compound  case  theory  remark  shortest distance from the molecule's Hf to the surface's Si [Å]  shortest distance from the molecule's Cl to the surface's Ti [Å]  shortest distance from the molecule's C to the surface's Ti [Å]  elongation of the molecule's most stretched Hf-C bond on adsorption [%]  net Bader charge of the adsorbed molecule [e]
clean TiSi2(001) with the C54 structure  dichlorobis(cyclopentadienyl)hafnium adsorbed, 1.57 nm² cell  r2SCAN+rVV10  the adsorbed molecule has a nearly broken bond; the slab has a lower form  2.61  2.38  2.36  79  -0.62